- Pmmn Cu3Al(001) on I-42d ZnGeP2(110): r2SCAN+rVV10 (remark: this method failed a lab check: work of separation) interface separation energy 1.58 J/m2
- BaNb$_{4}$O$_{6}$(100)/NaYS$_{2}$(10$\bar{1}$4) stack: r2SCAN+rVV10 (remark: this method failed a lab check: work of separation) interface separation energy 1.29 J/m2
- YGa$_{2}$(11$\bar{2}$0)/Pb$_{3}$O$_{4}$(110) stack: r2SCAN+rVV10 (remark: this method failed a lab check: work of separation) interface separation energy 1.45 J/m2
- GaGeTe(0001)/Ba$_{3}$As$_{14}$(011) stack: r2SCAN+rVV10 interface separation energy 0.10 J/m2, shortest nearest-neighbour distance across the interface 3.34 Å, interface dipole 0.05 eV
- Ir$_{3}$Si$_{4}$(100)/MgO(100) stack: r2SCAN+rVV10 (remark: this method failed a lab check: work of separation) interface separation energy 1.12 J/m2
- Pm-3m ErMg(110) on F-43m SiGe(110): r2SCAN+rVV10 (remark: this method failed a lab check: work of separation) interface separation energy 2.88 J/m2
- tetragonal YSi$_{2}$(001)/Mo$_{3}$Ge(100) stack: r2SCAN+rVV10 interface separation energy 3.67 J/m2, shortest nearest-neighbour distance across the interface 2.44 Å, contact potential difference Φ(YSi$_{2}$) − Φ(Mo$_{3}$Ge) 0.42 eV
- ScVO$_{4}$(110)/Ca$_{4}$Bi$_{2}$O(001) stack: r2SCAN+rVV10 interface separation energy 0.82 J/m2, shortest nearest-neighbour distance across the interface 2.28 Å, interface dipole 1.60 eV
- RuAl$_{2}$(101)/Ca$_{3}$BN$_{3}$(110) stack: r2SCAN+rVV10 interface separation energy 1.51 J/m2, shortest nearest-neighbour distance across the interface 1.93 Å, interface dipole 2.93 eV
- rhombohedral LaAlO$_{3}$(11$\bar{2}$0)/ZnTe(110) stack: r2SCAN+rVV10 interface separation energy 0.67 J/m2, shortest nearest-neighbour distance across the interface 1.97 Å, interface dipole -0.81 eV
- RuAl(110)/MgPdF$_{6}$(01$\bar{1}$2) stack: r2SCAN+rVV10 (remark: this method failed a lab check: work of separation) interface separation energy 3.27 J/m2
- MnO(100)/Na$_{2}$PtO$_{2}$(010) stack: r2SCAN+rVV10 interface separation energy 1.37 J/m2, shortest nearest-neighbour distance across the interface 2.27 Å, interface dipole 0.61 eV
- ScGe$_{2}$(010)/Rh$_{2}$P(100) stack: r2SCAN+rVV10 interface separation energy 4.97 J/m2, shortest nearest-neighbour distance across the interface 2.52 Å, contact potential difference Φ(ScGe$_{2}$) − Φ(Rh$_{2}$P) 0.56 eV
- rock salt-structured ZrN(001) with a Fe(110) overlayer: r2SCAN+rVV10 work of interfacial separation per unit area 3.19 J/m2, work of adhesion (limited to the metal's work of cohesion) 3.19 J/m2, wetting angle θ 83 deg, equilibrium interfacial distance d$_{0}$ 2.31 Å
- P63/mmc WB2(0001) on Pm-3m LaPb3(111): r2SCAN+rVV10 interface separation energy 2.64 J/m2, shortest nearest-neighbour distance across the interface 2.78 Å, contact potential difference Φ(WB$_{2}$) − Φ(LaPb$_{3}$) 1.20 eV
- Pb-terminated tetragonal perovskite-structured PbTiO$_{3}$(100) with an Os(0001) overlayer: r2SCAN+rVV10 (remark: this method failed a lab check: a work of adhesion's change between two substrates) work of interfacial separation per unit area 1.04 J/m2, work of adhesion (limited to the metal's work of cohesion) 1.04 J/m2, wetting angle θ 136 deg
- NbBO$_{4}$(110)/BaO(100) stack: r2SCAN+rVV10 interface separation energy 0.42 J/m2, shortest nearest-neighbour distance across the interface 2.85 Å, interface dipole 1.85 eV
- P213 CoSi(100) on Fm-3m Ag(100): r2SCAN+rVV10 interface separation energy 2.19 J/m2, shortest nearest-neighbour distance across the interface 2.45 Å, contact potential difference Φ(CoSi) − Φ(Ag) 0.28 eV
- Al$_{2}$O$_{3}$(11$\bar{2}$0) (corundum type) with a V(110) overlayer: r2SCAN+rVV10 (remark: this method failed a lab check: a work of adhesion's change between two substrates) work of interfacial separation per unit area 2.59 J/m2, work of adhesion (limited to the metal's work of cohesion) 2.59 J/m2, wetting angle θ 96 deg
- HfPdSn(100)/La$_{2}$SiO$_{5}$(010) stack: r2SCAN+rVV10 interface separation energy 1.06 J/m2, shortest nearest-neighbour distance across the interface 2.03 Å, interface dipole 1.26 eV